Crystal, Symmetry, Case, Functional, Remark, Surface energy γ [J/m2]
BiSnCuTe3, "P2_1/m, monoclinic", "(110) slab, t_film = 7.7 Å", vdW-DF2, doubtful: it includes the strain energy of another functional's geometry, 0.21
AlRh5Ti4, "P4/mmm, tetragonal", "(101) slab, t_film = 8.6 Å", HSE06, doubtful: it includes the strain energy of another functional's geometry, 2.35
ZrCaP2, "R3m, rhombohedral", "(11-20) slab, t_film = 5.7 Å", HSE06, doubtful: it includes the strain energy of another functional's geometry, 1.31
Ag9Cu, Pmmm, "(110) surface, 4.6 Å film", r2SCAN+D3(BJ)-ATM, doubtful: it includes the strain energy of another functional's geometry, 1.14